Calculated properties

Task: estimate the r2SCAN+rVV10 shifted to the HSE06 gap result for Sr$_5$Sb$_2$OS (P4/mmm).
Answer: long-wavelength limit of the optical refractive index n$_∞$ 2.54, high-frequency relative permittivity 6.47, RI at 589 nm 2.92, birefringence Δn at long wavelengths 0.023, Δn at 589 nm 0.025 and direct absorption onset at α = 1 μm⁻¹ 1.63 eV

Task: estimate the r2SCAN+rVV10 shifted to the HSE06 gap result for CmPoBr (P4/nmm).
Answer: long-wavelength limit of the optical refractive index n$_∞$ 3.20, high-frequency relative permittivity 10.2, RI at 589 nm 3.82, birefringence Δn at long wavelengths 0.190, Δn at 589 nm 0.378 and direct absorption onset at α = 1 μm⁻¹ 1.06 eV

Task: estimate the r2SCAN+rVV10 shifted to the HSE06 gap result for U$_2$CeRb$_3$Se$_6$ (C2/m).
Answer: long-wavelength limit of the optical refractive index n$_∞$ 2.62, high-frequency relative permittivity 6.85, RI at 589 nm 2.01, birefringence Δn at long wavelengths 0.594, Δn at 589 nm 0.351 and direct absorption onset at α = 1 μm⁻¹ 1.04 eV

Task: estimate the r2SCAN shifted to the HSE06 gap result for TaPuBa$_2$O$_6$ (C2/m).
Answer: long-wavelength limit of the optical refractive index n$_∞$ 2.13, high-frequency relative permittivity 4.53, RI at 589 nm 2.25, birefringence Δn at long wavelengths 0.071, Δn at 589 nm 0.123 and direct absorption onset at α = 1 μm⁻¹ 2.66 eV